Calculated properties

## gold(III) phosphate (AuPO4) (#15)
LDA results
E_form: -1.60 eV per atom

## La1 Ru3 Ta2 (#123)
GGA-PBEsol results
E_form: -0.30 eV per atom

## Ca1 La1 Ni1 (#63)
SevenNet-l3i5 (machine-learned potential) results
E_form: -0.26 eV per atom

## CoCu2 (P-62m)
HSE results
E_form: 0.15 eV per atom

## Cu1 In1 Zr1 (#216)
MACE-MPA-0 (machine-learned potential) results
E_form: -0.18 eV per atom

## Au1 Cr1 O2 (#194)
HSE results
remark: not the ground state
E_form: -1.49 eV per atom

## Ba4 C3 Ir2 N1 Pt2 (#69)
LAK results
remark: doubtful: it includes the strain energy of another functional's geometry
E_form: -0.43 eV per atom

## N1 Ti1 V1 (#123)
r²SCAN results
E_form: -1.20 eV per atom

## Hf1 P3 Y2 (#164)
AM05 results
E_form: -1.54 eV per atom

## Nb1 Si2 Ta1 W2 (#42)
HSE results
E_form: -0.40 eV per atom

## Ga1 Mg1 Sn1 Y1 (#47)
LDA results
remark: doubtful: it includes the strain energy of another functional's geometry
E_form: -0.54 eV per atom

## Ge3 S4 Se4 Si1 (#1)
PBEsol+D3(BJ) results
remark: doubtful: it includes the strain energy of another functional's geometry
E_form: -0.35 eV per atom

## Al7 Lu2 Mg1 (#115)
LDA results
E_form: -0.15 eV per atom

## Ba1 Ca1 O6 Sr1 Te1 (#8)
r²SCAN results
E_form: -2.61 eV per atom

## ZrRuGa (Imma)
r²SCAN-L results
remark: doubtful: it includes the strain energy of another functional's geometry
E_form: -0.52 eV per atom

## Ag5 Mg1 (#189)
LDA results
E_form: -0.12 eV per atom